Computed values

Calculations on tetragonal niobium phosphide [I4₁md] (NbAs prototype, fully relaxed shear in the (001)[110] slip system) with r2SCAN meta-GGA yield a strain normal to the shear plane at 21% shear strain of 4.1 %, a strain normal to the shear plane at 24.5% shear strain of 5.5 % and a strain normal to the shear plane at 28% shear strain of 6.8 %.
Calculations on cubic indium arsenide [F-43m] (under equibiaxial tensile strain in the (111) plane, relaxed along the normal) with r2SCAN meta-GGA yield an out-of-plane strain at 24% biaxial strain of -9.8 % and an out-of-plane strain at 26% biaxial strain of -10.6 %.